Simulation summary

Q: What does HISS give for the (110) surface of KO (Cmce) (9.6 Å film)?
A: The VBM depth below vacuum is 3.7 eV.

Q: What does DD-RSH-CAM give for arsenic-site tin in NaScAs$_{2}$O$_{7}$ (No. 5) (25% Sn doping)?
A: The theoretical electronic gap between occupied and empty levels is 5.415 eV, the total spin moment per cell is 1 Bohr magnetons and the max. atomic spin moment m$_{s}$ is 0.785 Bohr magnetons.

Task: estimate the r2SCAN meta-GGA result for Bi substituting for S in Rb3KS2 (P-4m2) (1 in 8).
Answer: a-axis length 5.521 angstrom, length of lattice vector c 7.843 angstrom, mean distance between the dopant and its 8 nearest neighbours 3.607 angstrom and per-atom volume change ΔV/V$_{0}$ 5.282 %

Task: estimate the DFT (PBEsol) result for a (100)-oriented surface of Nb$_{3}$Si$_{2}$ (No. 127) (slab thickness = 10.1 Å).
Answer: WF 4.4 eV

Q: What does r2SCAN-L give for K2RbAg3O6 (P2/m)?
A: The E$_{form}$ is -0.8 eV per atom.

Q: What does r2SCAN meta-GGA give for Zr$_{4}$As$_{3}$ (No. 220)?
A: The DOS within ~0.4 eV of E$_{F}$ is 0.605 states/eV per atom.

Task: estimate the HSE06 hybrid DFT result for yttrium-site lead in Y$_{2}$Sc$_{3}$In$_{3}$N$_{8}$ (No. 12) (on 1 of 4 sublattice sites).
Answer: theoretical max. energy gap near E$_{F}$ 1.808 eV and theoretical electronic gap between occupied and empty levels 0.000 eV

Q: What does OFR2 give for a neutral antimony vacancy in LaIrSb (No. 157) (27-atom simulation cell)?
A: The DOS within ~0.4 eV of E$_{F}$ is 0.421 states/eV per atom.